DFT results

- CdMgSeTe(11-20) slab in R3m, No. 160, 4.4 Å film: DFT (PBEsol) ionization potential 5.84 eV
- K₂HOBr(100) slab in P2₁/m, No. 11, 19.0 Å film: PBEsol+D3 ionization potential 4.53 eV
- GaB₄As₅(100) slab in Imm2, No. 44, 3.5 Å film: DFT (PBEsol) ionization potential 5.46 eV
- ReMo₃TaS₁₀, sheet: HISS ionization potential 5.92 eV
- GeTe₂ (germanium ditelluride), (001) film, about 12 Å thick, with S for the outermost Te: BEEF-vdW ionization potential 5.35 eV
- BiLuO₄(001) slab in P2/c, No. 13, 5.4 Å film: vdW-DF2 ionization potential 7.46 eV
- Pb₂CaO₂Cl₂ in C2/m, No. 12, sheet, 1 layer: vdW-DF3-opt2 ionization potential 6.33 eV
- InSb₅Se₄Te₅ in Cm, No. 8, sheet, 2 layers: DFT-LDA (remark: doubtful) ionization potential 4.83 eV
- Au₂SrSiSe₄(100) slab in I222, No. 23, 9.8 Å film: DFT (PBEsol) ionization potential 4.99 eV
- Zn₂MgN₂(10-11) slab in P-3m1, No. 164, 5.1 Å film: DFT (PBEsol) ionization potential 3.80 eV
- BiVO4 in C2, (100) surface, 12.6 Å film: hybrid DFT (HSE06) ionization potential 8.61 eV
- Al₂InScN₄(010) slab in C2/m, No. 12, 6.1 Å film: r2SCAN+rVV10 ionization potential 4.42 eV
- ScYN₂(001) slab in I4₁/amd, No. 141, 7.0 Å film: DFT-LDA ionization potential 3.64 eV
- CoCl3 in R-3, sheet, 1 layer: HSE12s ionization potential 8.52 eV
- Al₂In₃P₄Sb(11-20) slab in R3m, No. 160, 8.3 Å film: DFT (r2SCAN) ionization potential 5.34 eV
- ZnBeTe₂(010) slab in Cm, No. 8, 10.3 Å film: DFT (r2SCAN) ionization potential 5.48 eV